Q: What does HSE06@PBE give for SrCa3F8 in Pm-3m (+2% uniaxial strain along [111])?
A: The calculated Eg is 9.3 eV.

Q: What does PBEsol give for B1 Ge2 Nb1 in R3m?
A: The D(E) averaged from about 0.2 eV below to about 0.2 eV above EF is 0.326 states/eV per atom and the average Fermi velocity is 6.590 10⁵ m/s.

Task: estimate the PBE result for rock-salt titanium carbide.
Answer: bulk modulus 258 GPa
Experiment gives TiC (Fm-3m) a bulk modulus of 242.2 GPa (NaCl structure, from elastic constants).

Q: What does r²SCAN give for lonsdaleite germanium (P = 1.5 GPa)?
A: The calculated Eg (direct) is 0.152 eV.

Task: estimate the PBE result for a free-standing 2D crystal of Se1 Te1 Ti1 (remark: doubtful: differences from other cells or methods may come from unequal k-meshes, smearings or other settings).
Answer: mean 2D Young's modulus 47.92 N/m

Q: What does MACE-MPA-0 (machine-learned potential) give for Co1 Pd1 Si4 Ti2 in Pm (remark: without LO-TO splitting)?
A: The ω_max(Γ) is 338 cm⁻¹.

Q: What does r²SCAN give for TiMoN2 in P4/mmm (remark: without LO-TO splitting)?
A: The ω_max(Γ) is 514 cm⁻¹.

Task: estimate the PBE result for C2 N3 Nb3 Zr2 in Cm (+3% uniaxial deformation along [100]).
Answer: DOS at EF 0.364 states/eV per atom

Task: estimate the GFN1-xTB (tight binding) result for S8 Ta1 W3 in P-6m2.
Answer: volume per atom 17 Å3/atom

Task: estimate the r²SCAN result for LaNbO4 (lanthanum niobate) in P-4m2 (fixed LuNbO4 cell).
Answer: hole effective mass (harmonic mean over directions) 1.109 m_e

Q: What does HSE06 give for Ti2SiGeO8 in Imm2?
A: The calculated Eg is 3.2 eV.

Q: What does r2SCAN+D3(BJ) give for WNbSe2Te2 in P3m1?
A: The formation energy from the elements is -0.5 eV/atom.